{"compound": "SiC", "space_group": "Pnnm, #58", "measured": "SiC (β (cubic), F-43m): bulk modulus 224 GPa", "method": "PET-OMAD-S (machine-learned potential)", "bulk modulus B [GPa]": 196}
{"compound": "Cd₉Li", "space_group": "P4/mmm, #123", "method": "r2SCAN meta-GGA", "density of states within about 0.2 eV of the Fermi energy [states/eV per atom]": 0.323}